Calculated properties

- Mo(CH2CHCH2)Cp(CO)2 adsorbed on Mo(110) precovered with 11.4 O per nm², 1.75 nm² cell: rev-vdW-DF2 (remark: this method missed its lab check on clean surfaces; the layer rearranges into a higher form than its reference, and a lower one may exist; it may split as it lands; the layer has a lower arrangement that the search missed) adsorption energy relative to that on the clean surface (positive = destabilized) 3.60 eV
- initially clean W(110) surface with H at a coverage of 1.2 × 10¹⁴ cm⁻², recoil ejection of W from the surface, kick along the outward normal to the W atom, which has 10 W-W and 1 W-H bonds to the surface and lies 1.10 Å below the highest atom, 0.85 nm² cell at 0 K: r2SCAN (remark: this method missed its lab check on differences between elements' cohesive energies; the free atom's calculated spin isn't the real one's) neutral W removal energy at frozen geometry 10.03 eV
- α-cristobalite SiO2(101) with 4.9 single Si-OH groups per nm², reaction O-Mn(EtCp)* + H2O + H2O → O-Mn(OH)* + EtCpH + H2O (co-reactant's ligand exchange; following O-H* + Mn(EtCp)2 → O-Mn(EtCp)* + EtCpH; the grafted Mn is bonded to one O and one OH of the surface), 1.63 nm² cell: r²SCAN+rVV10 ZPE contribution to the surface reaction barrier Ea, referenced to the adsorbed reactant -0.12 eV, ZPE correction to the transition state energy, referenced to the separated reactants 0.07 eV, zero-point correction to the co-adsorption energy of both molecules before reaction 0.19 eV, ΔE_ZPE of the overall reaction, from separated reactants to separated products 0.06 eV
- tetragonal (P42/nmc) phase of Hf0.5Zr0.5O2 doped with Tb on 6.25% of cation sites, with 1.56% of the O sites vacant for charge compensation, stress-free, one quasi-random Hf15Zr15Tb2O63 cell: HSE06 on r²SCAN+rVV10 geometries (remark: not checked against measurements; 4f levels left out) computed band gap (counting any defect levels) 5.80 eV
- boron-doped amorphous silica (4 B per 15 Si, Si30B8O72 supercell), reaction B-O + H2 → B-H + H-O of one molecule with one B-O bond, at one 1.36 Å bond picked as typical, with the attacked B bonded to 3 O, and the leaving O to 1 B and 1 Si at an angle of 125° to the bond: transition-state theory on r²SCAN+rVV10 (remark: not checked against measurements; the glass is a bond-switching model; the attacked bond doesn't fully break; no tunnelling or back reaction) pre-exponential factor including the ZPE term at 25 °C (log10 of the value in s⁻¹) 8.5, log10 of the rate constant in s⁻¹ from the pre-reaction complex at 400 °C -7.5, base-10 logarithm of the per-bond reaction rate in s⁻¹ under equilibrium with the gas phase (p = 1 bar, T = 400 °C) -9.6, pre-exponential factor including the ZPE term at 400 °C (log10 of the value in s⁻¹) 8.7, log10 of the rate constant in s⁻¹ from the pre-reaction complex at 900 °C -0.7, base-10 logarithm of the per-bond reaction rate in s⁻¹ under equilibrium with the gas phase (p = 1 bar, T = 900 °C) -2.8
- IrF6 adsorbed on Ir(211) with a precoverage of 7.3 CO nm⁻², 1.09 nm² cell: r²SCAN+rVV10//rev-vdW-DF2 (remark: the same calculation in rev-vdW-DF2 missed its lab check on clean surfaces; the layer has a lower arrangement that the search missed) adsorption energy, with more negative values meaning stronger binding -3.17 eV
- H3O⁺-mediated Hf–O bond hydrolysis in Hf(OH)3–OHf(OH)3 (HfO2 cluster model) in aqueous solution, 2 further explicit waters, etchant at 1 mol/L, hydrolysis: ωB97M-V/SMD//B3LYP-D4 (remark: this method missed its lab check; includes the metal's uptake of water; the metal may hold too few waters; forms with a further bridge, which can be much lower, were left out) electronic energy of the reactant complex relative to the isolated reactants -179.4 kJ mol⁻¹, electronic barrier to Hf–O bond scission measured from the separated reactants -121.4 kJ mol⁻¹, electronic energy change from the isolated reactants to the product complex -129.8 kJ mol⁻¹
- aminated monoclinic HfO2(001), with 3.8 bridging NH2 and 3.8 bridging OH per nm², then modified (added HCl: 1.9 per nm²), recoil ejection of Cl from the surface, kick along the outward normal to the Cl atom, which has 2 Cl-Hf bonds to the surface and lies 0.96 Å below the highest atom, 1.06 nm² cell at 0 K: r²SCAN molecular dynamics (remark: not checked against measurements; it probably comes clear as an ion, and the cost of making it neutral is counted) recoil ejection threshold 6.97 eV, recoil threshold energy normalised by the frozen-atom removal energy 1.26
- β-Si3N4, O interstitial complexed with the O interstitial, net spin 0 μB at charge 0 and 1 μB at charge -1, in a metastable form at charge -1: r²SCAN + one-dimensional multiphonon theory with HSE06 coupling (remark: a lower electronic state was found; near or past the s-wave limit, so it only shows fast capture; depends on where the coupling is taken; such values missed their lab check badly, and real capture can be far faster) hole capture cross-section σp at 300 K via direct multiphonon emission, defect charge q = -1 before capture 2.6e-13 cm²
- bare Rh(111), C atom (in C8H13Pt; bonded to 3 H and C) of the adsorbed product of the step Pt(MeCp)Me3 → Pt(MeCp)Me2* + Me*, coverage 1.01 per nm²: r²SCAN on r²SCAN+rVV10 geometries (remark: the product may have lower forms) ground-state partial charge on C from Bader analysis -0.03 e, Bader charge of C with the core hole (hole charge included) -1.15 e, ΔN_Bader of the adsorbate (core-hole state minus ground state, overestimates charge transfer) 0.69
- O vacancy near the interface of SiO2 on the polar faces of 4H-SiC, 3.5 Å into the amorphous SiO2 from interface 1, the Si face, (0001), of 4H-SiC against SiO2, total charge 0, reaction: Si-Si + a free H atom → Si• + H-Si, or a bridge of H: RPBE + transition-state theory with a kT/h prefactor (remark: one path at one site in one model; the products have a lower arrangement; not checked against measurements) log10 of the backward rate constant in s⁻¹, including ZPE correction, at 125 °C -8.7, log10 of the backward rate constant in s⁻¹, including ZPE correction, at 400 °C 0.4
- 4H-SiC, O interstitial complexed with a Si-on-C antisite, on the quasi-cubic site of C, net spin 0 μB at charge +2 and 1 μB at charge +1, in a metastable form at charge +2: DD-r²SCAN (remark: one charge is never the lowest (negative U); other motions may carry the capture; such barriers missed their lab check, and real ones can be far lower) Marcus activation energy for electron capture by the defect in charge state +2 0.11 eV
- TaN (P-62m), Ga migration by the interstitial mechanism: PBEsol on r²SCAN geometries (remark: not checked against measurements; may not be converged with the cell's size) solution energy at the highest saddle point, relative to bulk Ga 10.65 eV
- Ti5Si3 (No. 193), vacancy-mediated migration of La, on Ti's site, paired with a vacancy of Ti: RPBE on r²SCAN geometries (remark: not checked against measurements; an upper bound; activation energies built on it missed their lab check) energy barrier for migration parallel to [001] 2.72 eV, upper bound on the 3D migration barrier 4.25 eV, peak energy of the highest impurity–vacancy exchange step, measured from the most strongly bound impurity–vacancy pair 0.65 eV
- SiO2 on pseudomorphic Si0.75Ge0.25(001) with the in-plane lattice constant of Si, Si dangling bond (backed by two Si and one Ge, a centre of the Pb family) near the interface, 0.9 Å into the Si0.75Ge0.25 from interface 1, total charge 0, reaction: Si• + H2S → Si-SH + H: r²SCAN+rVV10 + transition-state theory with a kT/h prefactor (remark: one path at one site in one model; the released atom ends up bonded, not free; not checked against measurements) log₁₀ of the forward reaction rate (s⁻¹) including zero-point energy at 125 °C 8.8, log₁₀ of the forward reaction rate (s⁻¹) including zero-point energy at 400 °C 10.7, log10 of the backward rate constant in s⁻¹, including ZPE correction, at 125 °C 2.2, log10 of the backward rate constant in s⁻¹, including ZPE correction, at 400 °C 6.8
- a Si dangling bond (backed by two O and one Si) near the interface of SiO2 on Si(110), 1.4 Å into the amorphous SiO2 from interface 1, total charge 0, reaction: Si-H + NH3 → Si-NH2 + H2: HISS + transition-state theory with a kT/h prefactor (remark: one path at one site in one model; an end point may not be fully relaxed; more than one step, with one saddle converged; not checked against measurements) log10 of the backward rate constant in s⁻¹, including ZPE correction, at 125 °C -15.2, log10 of the backward rate constant in s⁻¹, including ZPE correction, at 400 °C -3.5
- CdTe, missing Te atom complexed with a P dopant on a Te site, charge +1, atom: Te with 4 Cd at 2.76 to 2.88 Å, 4.7 Å from the defect: HSE06 ΔSCF on r²SCAN geometries (remark: such values missed their lab check, which had only other elements) Te 3d core-level shift (CLS) referenced to the ideal bulk crystal 0.43 eV
- Y-V co-doped m-HfO2 (P21/c), 9.38 cat% Y and 9.38 cat% V, stress-free, one quasi-random Hf26Y3V3O64 cell: PBEsol (remark: not checked against measurements) energy difference from the polar Pca2_1 phase, E − E(Pca2_1) -30.6 meV per formula unit
- Si(111):H (1 H per top Si), etch step (*Si)2SiBr2 → the surface without it + SiBr2(g) (SiBr2 leaving; once the site has reacted with 1 HBr), 1.15 nm² cell: transition-state theory on HSE06-D3(BJ)//r²SCAN+rVV10 (remark: r2SCAN+rVV10 missed its lab check on barriers; the products lie above the transition state; the saddle may be that of another motion) base-10 logarithm of the rate constant k (s⁻¹) for crossing the activation barrier at 25 °C -31.9, base-10 logarithm of the rate constant k (s⁻¹) for crossing the activation barrier at 250 °C -11.9, base-10 logarithm of the rate constant k (s⁻¹) for crossing the activation barrier at 600 °C -1.2
- Si2Cl6* dissociation to SiCl2SiCl3* + Cl* on the (111) face of Si-terminated CoSi2 carrying 1.8 PF3 per nm², 1.12 nm² cell: optB88-vdW//rev-vdW-DF2 (remark: the same calculation in rev-vdW-DF2 missed its lab check on clean surfaces' barriers) activation barrier relative to the adsorbed reactant 1.17 eV, transition-state level on the energy profile, with the gas-phase reactant as zero 0.34 eV, change in apparent activation energy relative to the clean surface, both measured from the gas phase 0.05 eV
- NbN (No. 187), vacancy-mediated migration of Rh, on N's site, paired with a vacancy of N: optB86b-vdW on r²SCAN geometries (remark: the same calculation in r2SCAN missed its lab check; an upper bound) extrinsic diffusion activation energy (fixed vacancy concentration) 2.37 eV
- La dissolved interstitially in a-SiCN:H with 21% H, charge +2, Fermi level at mid-gap, mean over cells' lowest sites: r²SCAN+rVV10 on r²SCAN geometries (remark: not checked against measurements; the glass is a bond-switching model; the guest binds to a flaw of the glass in some cells; the glass settled further in some cells; charge or spin leaves the guest in some cells) heat of solution relative to bulk La -2.37 eV, solution energy relative to an isolated La atom -6.58 eV
- InP, Sn dopant on an In site complexed with a C dopant on a P site, charge 0, C3v symmetry, local vibrational mode: the 2nd highest of 2, 2-fold degenerate: HSE06 at r²SCAN's lattice vibrational wavenumber in the harmonic approximation using a cell with 64 sites and a single k point 521 cm⁻¹
- amorphous In-Zn-O with In:Zn = 5:1, O vacancy with one H 2.5 Å away (charge 0; as H on metal; the missing O was bonded to 3 In and 1 Zn; the metals nearest to the vacant site are In at 2.0 Å, In at 2.4 Å, In at 2.5 Å, In at 2.5 Å and Zn at 3.7 Å): HSE06 on r²SCAN geometries (remark: not checked against measurements; a learned potential made the glass; it may ionize in a larger cell; this form is never the stable one in HSE06) square root of the second central moment of the full EPR spectrum due to In, Ga and H hyperfine interactions 370.0 mT, second-moment width √M2 of the full In, Ga and H ESR hyperfine envelope omitting the nucleus with the largest share of M2 16.8 mT, normalized participation ratio of the spin density (~170-atom cell) 0.033
- W-doped InGaZnO4 (R3m, 6.25% of Ga sites, 7.7×10²⁰ cm⁻³), crystal with Ga and Zn in separate layers, periodic array of neutral dopants, at the undoped r2SCAN lattice, site symmetry 3m, no spin-orbit coupling: TASK on r²SCAN geometries (remark: not checked against measurements; another form is close in energy, and other methods may prefer it) Fermi level position above the conduction band edge of the undoped host in the rigid-band approximation (RBA) at the same electron count 0.918 eV, N(EF) of the undoped host with rigid bands filled to the same electron concentration 1.5e+21 per eV per cm³
- a-InGaZnO (In:Ga:Zn = 2:1:3), mean spectrum of 8 random O atoms, defect-free, quenched sample 1, 1 eV broadening, energy scale calibrated to ZnO's measured peak: LAK with a full core hole on r²SCAN geometries (remark: such values missed their lab check; a learned potential made the glass) O K-edge absorption threshold (taken at a cross-section of 0.25 Mb) 531.98 eV, center of mass of the O K-edge XAS spectrum between 528 and 548 eV 538.45 eV, energy of the 1st of 2 peaks in the oxygen K-edge X-ray absorption spectrum 534.2 eV, energy of the 2nd of 2 peaks in the O K-edge XANES 538.8 eV
- elementary step Ni(cyclo[C(CHCH3)CHCHCHCH])* → Ni* + cyclo[C(CHCH3)CHCHCHCH]* over Ni2Al3(10-11) with Al termination: harmonic transition-state theory on r²SCAN+rVV10//rev-vdW-DF2 (remark: the same calculation in rev-vdW-DF2 missed its lab check on barriers; the surface itself rearranges; a lower minimum than the products' lies just after the saddle) log10(k_rev/s⁻¹) at 300 °C, per site at unit coverages 6.8
- gas-phase conversion of Sn(CH3)3F to Sn(CH3)2F2 via protonolysis by HF with release of CH4: transition-state theory with Eckart tunneling on ωB97M-V//ωB97X-D3(BJ) (remark: this method missed its lab check on rates) log₁₀ reaction probability per collision (100 °C, high-pressure limit) -13.8, log₁₀ reaction probability per collision (200 °C, high-pressure limit) -11.8, log₁₀ reaction probability per collision (300 °C, high-pressure limit) -10.4, log₁₀ reaction probability per collision (400 °C, high-pressure limit) -9.4
- amorphous In-Zn-O with In:Zn = 1:3, O atom (bonded to 4 Zn; 3.91 Å from the defect) at an O vacancy (charge 0; the missing O was bonded to 4 Zn; nearest metals Zn at 1.6 Å, Zn at 1.8 Å, Zn at 1.9 Å, Zn at 2.1 Å and Zn at 3.5 Å): HSE06 on r²SCAN geometries (remark: such values missed their lab check; a learned potential made the glass) nuclear quadrupole coupling constant C_Q of ¹⁷O -1.96 MHz
- GaN, Li interstitial, charge +1, C3v symmetry, local vibrational mode: the highest of 2, 2-fold degenerate, in a phonon gap: PBEsol at r²SCAN's lattice (remark: its lab check passed, but had no case like this) harmonic wavenumber ν̃ 506 cm⁻¹
- H interstitial in amorphous In-Sn-Zn-O (In:Sn:Zn = 1:1:1): HSE06 (relaxed in HSE06) (remark: a learned potential made the glass; not checked against measurements; some of its traps are shallow in r2SCAN, and may ionise in a larger cell) standard deviation among sites of the energy of the hydroxyl form with two neighbouring trapped electrons minus that of the hydride form in the -1 charge state 0.71 eV
- amorphous Ga-Zn-O with Ga:Zn = 5:1, O atom (neighbours Ga at 1.87 Å (which has 5 O), Ga at 1.90 Å (3 O), Ga at 1.91 Å (3 O); 2.25 Å from the defect) at an O vacancy with one H 2.8 Å away (charge -1; as H on metal; the missing O was bonded to 3 Ga; the metals nearest to the vacant site are Ga at 1.5 Å, Ga at 1.6 Å, Ga at 2.3 Å, Ga at 2.9 Å and Ga at 3.1 Å): LAK on r²SCAN geometries (remark: such values missed their lab check; a learned potential made the glass; metals trap two of the electrons) nuclear quadrupole coupling constant C_Q of ¹⁷O 3.62 MHz, quadrupolar asymmetry parameter ηQ 0.12